First-principles data

CdAl4As4S (space group Cm) | r2SCAN | density: 3.94 g/cm³ | energy above the lowest-energy combination of other phases: 57 meV atom⁻¹ | E_coh: 3.61 eV atom⁻¹
HfTiAl (space group P63/mmc) | r2SCAN | shear modulus: 77 GPa | E-modulus: 191 GPa
CaFe₄Al₈ (space group I4/mmm, No. 139) | r2SCAN | bulk modulus B_0: 101 GPa
Cd2OS (space group I-42d) | r2SCAN (remark: with a line 85% as strong at 386 cm⁻¹) | strongest IR peak position: 245 1/cm
PaSc₃Ru₃ (space group R3̄, No. 148) | r2SCAN | magnetic moment: 0.00 Bohr magnetons per atom
CaMn₄O₈ (space group P2₁/c, No. 14) | HSE06 | magnetic moment: 0.00 Bohr magnetons per atom
Dy₅Se₇ (space group C2/m, No. 12) | r2SCAN | resistivity ρ at 300 K: 89.3 μΩ·cm
Sr₇In₃N₂ (space group Cmmm, No. 65), wavelength: 555, thickness: 200 | PBEsol, for the best-conducting or the mean polarisation (remark: above a zero of ε1 at 1.21 eV that is too damped to count) | E_pl of the lowest plasmon mode (best-conducting or average polarization): 6.69 eV
Gd3GaO6 (space group Cmc21) | r2SCAN, with HSE06's ε∞ | maximum thickness-mode coupling k_t² for longitudinal bulk acoustic waves: 0.2 % | largest g_33 over all crystal orientations: 18.7 mV m/N | highest thin-film figure of merit for energy harvesting (e31,f²/ε): 0.9 GPa | maximum thickness-shear mode (TSM) coupling k²: 1.3 %
CuPdS₂ (space group P2₁/c, No. 14) | r2SCAN | density: 5.87 g/cm³ | energy above the lowest-energy combination of other phases: 277 meV atom⁻¹ | E_coh: 3.58 eV atom⁻¹ | DOS at the Fermi level: 0.13 per eV per atom
AuGeTe (space group P213) | r2SCAN | density: 9.35 g/cm³ | energy above the lowest-energy combination of other phases: 38 meV atom⁻¹ | E_coh: 3.22 eV atom⁻¹ | DOS at the Fermi level: 0.43 per eV per atom
Er₃RuC₄ (space group Immm, No. 71) | r2SCAN | V/N: 13.4 Å³ per atom
InAlTe₃ (space group Cc, No. 9) | HSE06 | calculated E_g^dir: 1.84 eV | calculated E_g (with SOC): 1.44 eV | density: 4.98 g/cm³ | energy above the lowest-energy combination of other phases: 7 meV atom⁻¹
TiNb₃Al₂C₂ (space group P3m1, No. 156) | phonons alone in r2SCAN, at 300 K | r2SCAN electron mean free path at 300 K, including any spin-orbit correction: 7.2 nm | resistivity due to phonon scattering at 300 K, calculated with the r2SCAN functional and any correction for spin-orbit interaction: 25.12 μΩ·cm
CaZn₂P₂ (space group P3̄m1, No. 164) | G₀W₀@r2SCAN (with r2SCAN's spin-orbit coupling added) | smallest direct bandgap in single-shot GW (G₀W₀) with spin–orbit effects: 2.06 eV | calculated minimum direct gap minus fundamental gap from G0W0 with spin-orbit coupling: 0.31 eV
Zn₂Al₄Si₅O₁₈ (space group Cccm, No. 66) | r2SCAN | formation energy from the elements: -2.92 eV atom⁻¹
Y₅GaSn₂ (space group I4/mcm, No. 140) | r2SCAN | formation energy from the elements: -0.77 eV atom⁻¹
Fe₇Ni₂ (space group C2/m, No. 12) | r2SCAN | bulk modulus B_0: 182 GPa
HgTeSe₂ (space group C2/m, No. 12) | HSE06 | calculated E_g^dir: 1.16 eV
L12 Zr₃In, (110) face | r2SCAN | γ_surf: 1.86 J/m²
AgCuInGaTe₄ (space group I4̄, No. 82), temperature: 300, mass of: Cu, mass: 107.9 | Boltzmann equation in r2SCAN, with Cu's mass set to 107.9 | wave-like tunneling fraction of the lattice thermal conductivity at 300 K from the Boltzmann transport equation in r2SCAN with the mass of one element altered: 2.17 % | four-phonon contribution to the total scattering rate of heat-carrying phonons at 300 K with one element's mass modified (BTE, r2SCAN): 19.5 % | phonon MFP at 50% κ_L accumulation at 300 K from the r2SCAN BTE with the atomic mass of one element modified: 185.4 nm | a-axis lattice thermal conductivity κ_lat at 300 K with mass substitution on one element (r2SCAN, phonon BTE): 3.43 W/m·K | κ_L along b at 300 K (r2SCAN, phonon BTE, modified mass for one element): 3.43 W/m·K | c-axis lattice thermal conductivity at 300 K from the Boltzmann transport equation in r2SCAN with the atomic mass of one element altered: 3.20 W/m·K
CuScSe₂ (space group R3m, No. 160) | r2SCAN | bulk modulus B_0: 75 GPa
SrSb₃O₆ (space group R3̄, No. 148), (101̄1) face | PBEsol (remark: perhaps lowered by a distortion) | γ_surf: 0.25 J/m²
2H-cuprous aluminate | HSE06 with independent particles, at long wavelengths | HSE06 independent-particle birefringence in the long-wavelength limit: 0.232 | static refractive index (HSE06, independent-particle approximation): 2.06